Calculated properties

We ran PET-MAD-S 1.6 (machine-learned potential) on the (110) surface of MgZrRhIn (F-43m) (11.6 Å film) and found that its surface energy γ is 1.16 J/m2.

We ran r2SCAN+rVV10+SOC on the (001) surface of Ru5PdGa6 (Immm) (19.1 Å film) (remark: doubtful: it includes the strain energy of another functional's geometry) and found that its surface energy γ is 2.22 J/m2.

When the (001) surface of ScSbO4 (P21/c) (7.9 Å film) is calculated with DFT-PBEsol, the surface energy γ is 1.43 J/m2.

We ran DFT-PBEsol on a (110) slab of tetragonal Y4AgZn (P4/mmm, #123) (10.0 Å thin film) and found that its surface energy γ is 1.03 J/m2.

We ran rev-vdW-DF2 on a (100) slab of monoclinic Mg3La2Pd2 (C2/m, #12) (9.6 Å thin film) (remark: doubtful: it includes the strain energy of another functional's geometry) and found that its surface energy γ is 1.12 J/m2.

We ran HSE12 on a (001) slab of orthorhombic BaZnCl4 (Pbcn, #60) (3.4 Å thin film) (remark: doubtful: it includes the strain energy of another functional's geometry) and found that its surface energy γ is 0.19 J/m2.

We ran WC on a (100) slab of tetragonal Sr2Pt4Si3 (I-4m2, #119) (8.3 Å thin film) (remark: doubtful: it includes the strain energy of another functional's geometry) and found that its surface energy γ is 1.30 J/m2.

We ran HISS on a (010) slab of monoclinic Sr2LuNbO6 (P21/c, #14) (8.7 Å thin film) (remark: doubtful: it includes the strain energy of another functional's geometry) and found that its surface energy γ is 1.27 J/m2.

We ran DFT-HSE06 on a (101) slab of tetragonal Ti4RhPd (P4/mmm, #123) (11.6 Å thin film) (remark: doubtful: it includes the strain energy of another functional's geometry) and found that its surface energy γ is 2.33 J/m2.

We ran DFT-PBEsol on a (001) slab of tetragonal Ru5Pt4 (I4/mmm, #139) (3.8 Å thin film) and found that its surface energy γ is 2.83 J/m2.

We ran r2SCAN+rVV10 on the (11-20) surface of Zr2O (P-3m1) (4.9 Å film) and found that its surface energy γ is 2.06 J/m2.

We ran SCAN+rVV10 on a (001) slab of tetragonal CaNi4Si2 (P42/mnm, #136) (3.6 Å thin film) (remark: doubtful: it includes the strain energy of another functional's geometry) and found that its surface energy γ is 2.02 J/m2.

We ran DFT-r2SCAN on a (11-20) slab of rhombohedral Sc2N (R-3m, #166) (9.6 Å thin film) and found that its surface energy γ is 1.78 J/m2.

When the (001) surface of Ir2Co (I4/mmm) (10.9 Å film) is calculated with DFT-HSE06 (remark: doubtful: it includes the strain energy of another functional's geometry), the surface energy γ is 3.21 J/m2.

We ran DFT-PBEsol on a (101) slab of tetragonal V2Sn (I4/mmm, #139) (9.1 Å thin film) and found that its surface energy γ is 2.18 J/m2.

We ran DFT (LDA) on the (101) surface of RhSn2 (I4/mcm) (4.2 Å film) (remark: doubtful: it includes the strain energy of another functional's geometry) and found that its surface energy γ is 1.20 J/m2.

When the (110) surface of Nb2WMo8 (C2/m) (9.3 Å film) is calculated with r2SCAN+SOC (remark: doubtful: it includes the strain energy of another functional's geometry), the surface energy γ is 3.44 J/m2.

When a (100) slab of orthorhombic HfNbN2 (Pbcm, #57) (12.2 Å thin film) is calculated with DFT-PBEsol, the surface energy γ is 2.74 J/m2.

We ran PET-MAD-S 1.6+D3(BJ) (machine-learned potential) on a (100) slab of tetragonal YSc4N5 (I4/m, #87) (10.8 Å thin film) and found that its surface energy γ is 2.11 J/m2.

When a (11-20) slab of rhombohedral BaIrNiZn (R3m, #160) (4.3 Å thin film) is calculated with DFT-PBEsol, the surface energy γ is 1.22 J/m2.

When a (110) slab of tetragonal MnN (I4/m, #87) (10.5 Å thin film) is calculated with MACE-MPA-0 (machine-learned potential), the surface energy γ is 0.44 J/m2.

We ran DFT-HSE06 on the (110) surface of MgRuRhSi (F-43m) (6.3 Å film) (remark: doubtful: it includes the strain energy of another functional's geometry) and found that its surface energy γ is 1.97 J/m2.

We ran r2SCAN+D3(BJ) on a (11-20) slab of trigonal RbGaPH (P3m1, #156) (7.9 Å thin film) and found that its surface energy γ is 0.53 J/m2.

When a (010) slab of orthorhombic NiBi3 (Pnma, #62) (4.1 Å thin film) is calculated with DFT-HSE06 (remark: doubtful: it includes the strain energy of another functional's geometry), the surface energy γ is 0.44 J/m2.